DFT results

| Compound | Case | Method | Result |
|---|---|---|---|
| transition state 3 of H₃O⁺-promoted hydrolytic cleavage of the Si-N bond in the silicon nitride model cluster SiF₃-NHSiH₃, aqueous | 1 further explicit water, etchant at 1 mol/L, associative path; at this point: Si-N breaks and 2 H transfers | B3LYP-D4/C-PCM | Si-N distance (bond to the leaving group) 2.960 Å; magnitude of the imaginary frequency 97 cm-1 |
| transition state of the gas-phase ligand exchange W((CH3)3CN)2(N(CH3)2)2 + Si2H6 → WH((CH3)3CN)2(N(CH3)2) + CH3N(CH3)SiH2SiH3 | singlet path | ωB97X-D3(BJ) | Si-N distance (forming bond) 1.97 Å; Si-N Mayer bond order (forming bond) 0.60 |
| the first intermediate in the aqueous cleavage of the Si-N bond of Si(NHSiH3)(OH)2-NHSiH3 (a cluster model of silicon nitride) by HO2⁻ (keeping its O-O bond) | 3 further explicit waters, etchant at 1 mol/L, associative path; at this point: adduct | B3LYP-D4/C-PCM | Si-N distance (bond to the leaving group) 1.758 Å |
| intermediate in the aqueous cleavage of the Si-N bond of Si(CH3)2(NH2)-NHSiH3 (a cluster model of SiCN) by F⁻ with NH4⁺ | 3 further explicit waters, etchant at 1 mol/L, its parts already together, associative path; at this point: adduct | B3LYP-D4/C-PCM | Si-N distance (bond to the leaving group) 2.227 Å; Si-F distance (new bond) 1.747 Å; angle between the new bond and the bond to the leaving group 176 degrees |
| TS1 of aqueous Si-N bond scission by acid hydrolysis with H₃O⁺ in the SiN cluster model Si(OH)₃-NHSiH₃ | 1 further explicit water, etchant at 1 mol/L, associative path; at this point: Si-O forms | B3LYP-D4/C-PCM | Si-N distance (bond to the leaving group) 1.864 Å; magnitude of the imaginary frequency 103 cm-1; Si-O distance (forming bond) 2.384 Å; angle between the forming bond and the bond to the leaving group 178 degrees |
| first intermediate in the aqueous cleavage of the Si-N bond of Si(SiH3)2(NH2)-NHSiH3 (a cluster model of silicon-rich nitride) by H3PO4 | 3 further explicit waters, etchant at 1 mol/L, associative path; at this point: adduct | B3LYP-D4/C-PCM | Si-N distance (bond to the leaving group) 1.759 Å; Si-O distance (new bond) 1.830 Å; angle between the new bond and the bond to the leaving group 88 degrees |
| Si(NH₂)(OH)₂-NHSiH₃ (silicon nitride cluster model) + H₂PO₄⁻ in water at the first intermediate of Si-N cleavage | 3 further explicit waters, etchant at 1 mol/L, associative path; at this point: adduct | B3LYP-D4/C-PCM | Si-N distance (bond to the leaving group) 1.732 Å |
| second intermediate in the aqueous cleavage of the Si-N bond of Si(NH2)F2-NHSiH3 (a cluster model of silicon nitride) by HO2⁻ (keeping its O-O bond) | 3 further explicit waters, etchant at 1 mol/L, associative path; at this point: adduct | B3LYP-D4/C-PCM | Si-N distance (bond to the leaving group) 1.734 Å; Si-O distance (new bond) 1.677 Å; angle between the new bond and the bond to the leaving group 125 degrees |